DFT results

formula & symmetry & functional & resistivity times mean free path along worst axis [×10⁻¹⁶ Ω m²] \\
\hline
orthorhombic Rh$_3$Zn$_2$Ga & Cmmm & r²SCAN & 10.6 \\
tetragonal CaNi$_4$In$_6$ & I$\bar{4}$2m & r²SCAN & 29.1 \\